Crystal; Symmetry; Theory; Remark; Result
Bi1 Ga1 In1 N1; P3m1; r²SCAN; -; lowest ω_opt(Γ) (< 0 if imaginary) 30.80 cm⁻¹
Mo3SnS7Se; P3m1; r2SCAN+D3(BJ); without LO-TO splitting; highest phonon wavenumber at q = 0 (without LO–TO splitting) 452 cm⁻¹